First-principles data

According to PBEsol, niobium incorporated on the zirconium sublattice in a sheet of Hf2ZrS4Se2 (1 out of 4) has a substitution energy E_sub of 2.06 eV.
At the BEEF-vdW level, Au substituting for Sn in Sn2ZrF8 (C2/m) (1 in 6) (remark: doubtful: it includes the strain energy of another functional's geometry) shows a substitution energy E_sub of 5.05 eV.
According to MS-B86bl, chlorine incorporated on the selenium sublattice (next to 3 Cu and 3 Hf) in Cu2HfSe3 (P-1) (1 out of 12) (remark: doubtful: it includes the strain energy of another functional's geometry) has a substitution energy E_sub of 1.12 eV.
At the PBEsol level, copper incorporated on the platinum sublattice in LaIrPtGa2 (Cmme) (1 out of 6) shows a substitution energy E_sub of 1.46 eV.
At the HSE06 level, indium incorporated on the gallium sublattice in BaGaAl (P4/nmm) (1 out of 8) (remark: doubtful: it includes the strain energy of another functional's geometry) shows a substitution energy E_sub of 0.20 eV.
According to PBEsol, tellurium incorporated on the arsenic sublattice (site 1 of 6) in ordered Ga0.5Al0.5As (P1) (1 out of 12) (remark: doubtful) has a substitution energy E_sub of 0.90 eV.
According to PET-OMat-S (machine-learned potential), tungsten incorporated on the titanium sublattice (next to 2 Au, 6 Ga and 4 Ti) in Ti6AuGa5 (Immm) (1 out of 18) has a substitution energy E_sub of 1.18 eV.
At the PBEsol level, indium incorporated on the gallium sublattice in Rh7Ga (Fm-3m) (1 out of 4) shows a substitution energy E_sub of 0.75 eV.
At the SCAN+rVV10 level, carbon incorporated on the nitrogen sublattice in Ca2BeN2 (I4/mmm) (1 out of 10) shows a substitution energy E_sub of 4.15 eV.
At the r2SCAN level, scandium incorporated on the lanthanum sublattice in La2RhPt3Si4 (C222) (1 out of 6) shows a substitution energy E_sub of 0.92 eV.
According to r2SCAN, lead incorporated on the gallium sublattice in Ta4GaTe4Se4 (F-43m) (1 out of 4) has a substitution energy E_sub of 1.90 eV.
At the PBEsol level, Ti substituting for Zr (17-fold site) in Zr5CSb3 (P63/mcm) (1 in 20) shows a substitution energy E_sub of 0.70 eV.
At the HSE06 level, gold incorporated on the silver sublattice in Ni4AgIn (F-43m) (1 out of 4) (remark: not the ground state; doubtful) shows a substitution energy E_sub of -0.21 eV.
According to PET-OMat-S (machine-learned potential), rhenium incorporated on the germanium sublattice (site 1 of 3) in CaGe2O5 (P-1) (1 out of 8) has a substitution energy E_sub of 1.59 eV.
At the MACE-MPA-0 (machine-learned potential) level, Ag substituting for Pt in Hf5Co2Pt (Fmmm) (1 in 4) (remark: doubtful) shows a substitution energy E_sub of 2.36 eV.
According to mBEEF, O substituting for N (site 2 of 3) in Nb5WC3N3 (P3m1) (1 in 12) (remark: doubtful: it includes the strain energy of another functional's geometry) has a substitution energy E_sub of -0.96 eV.
According to r2SCAN, bromine incorporated on the selenium sublattice (4-fold site) in BaScCuSe3 (Cmcm) (1 out of 18) has a substitution energy E_sub of 0.81 eV.
According to r2SCAN+SOC, antimony incorporated on the arsenic sublattice (site 3 of 5) in In4Ga2PAs5 (Pmm2) (1 out of 10) (remark: doubtful: it includes the strain energy of another functional's geometry) has a substitution energy E_sub of 0.60 eV.
According to HSE06, sulfur incorporated on the carbon sublattice in V4ZnGeC2 (P-6m2) (1 out of 8) has a substitution energy E_sub of 1.16 eV.
At the LDA level, lithium incorporated on the nickel sublattice in CuAl2-type Ta2Ni (1 out of 8) (remark: doubtful: it includes the strain energy of another functional's geometry) shows a substitution energy E_sub of 2.43 eV.
According to PBEsol, titanium incorporated on the niobium sublattice in Hf2NbSb (P4/mmm) (1 out of 8) has a substitution energy E_sub of 0.05 eV.
According to SOGGA, bismuth incorporated on the tin sublattice (site 1 of 4) in NiAg11Sn4 (Pmm2) (1 out of 8) (remark: doubtful: it includes the strain energy of another functional's geometry) has a substitution energy E_sub of 0.58 eV.
According to SG4, lithium incorporated on the silver sublattice in Ti2Ag (I4/mmm) (1 out of 9) (remark: doubtful: it includes the strain energy of another functional's geometry) has a substitution energy E_sub of 0.53 eV.
At the BEEF-vdW level, hafnium incorporated on the strontium sublattice in Sr2Pt3NiAl4 (C222) (1 out of 6) (remark: doubtful: it includes the strain energy of another functional's geometry) shows a substitution energy E_sub of 1.19 eV.
At the PBEsol level, phosphorus incorporated on the oxygen sublattice in Mg2VO4 (Fd-3m) (1 out of 16) shows a substitution energy E_sub of 5.74 eV.
At the PET-OMAD-S (machine-learned potential) level, iodine incorporated on the tellurium sublattice (next to 1 Bi and 5 Sn) in Sn4BiTe5 (I4/m) (1 out of 15) shows a substitution energy E_sub of 0.16 eV.
At the PET-OMat-S (machine-learned potential) level, hafnium incorporated on the scandium sublattice in ScZrRuCo (P4mm) (1 out of 8) shows a substitution energy E_sub of -0.21 eV.
According to MACE-MPA-0 (machine-learned potential), gallium incorporated on the silicon sublattice in V3Si (C2) (1 out of 8) has a substitution energy E_sub of 1.30 eV.
According to r2SCAN, tellurium incorporated on the sulfur sublattice (site 3 of 5) in MgZn7S5Se3 (Cm) (1 out of 10) has a substitution energy E_sub of 1.18 eV.
According to HSE06, sodium incorporated on the niobium sublattice in Nb3Te4 (P6_3/m) (1 out of 18) has a substitution energy E_sub of 0.71 eV.
According to r2SCAN-L, molybdenum incorporated on the platinum sublattice in L12 Pt3Ag (1 out of 24) (remark: doubtful: it includes the strain energy of another functional's geometry) has a substitution energy E_sub of -0.16 eV.
At the HSE06 level, lead incorporated on the silicon sublattice in YCuSi (P4/nmm) (1 out of 8) shows a substitution energy E_sub of 0.82 eV.